Q: What does DFT (PBEsol) give for monoclinic Ge1 O8 Si2 Sn1 (space group Pm)?
A: The volume is 9 Å³/atom.

Task: estimate the DFT (PBEsol) result for orthorhombic intermetallic MnFe₃ (space group Cmmm) (remark: without LO-TO splitting).
Answer: highest zone-center phonon 334 cm-1

Q: What does rev-vdW-DF2 give for rhombohedral Bi1 Ge1 Sc1 Te4 (space group R3m)?
A: The volume is 31 Å³/atom.

Task: estimate the DFT (PBE) result for rhombohedral potassium bismuth telluride KBiTe₂ (space group R-3m) (under -0.8% of biaxial strain in the (0001) plane).
Answer: lattice constant a 4.560 Å and lattice constant c 25.11 Å